Calculated properties

LDA predicts that a 2D slab of SnPt2S2TeSe3 has a mixing enthalpy ΔH_mix with respect to SnPt2S2Se4 and SnPt2S2Te4 in the same 2D structure of 4.939 meV atom⁻¹.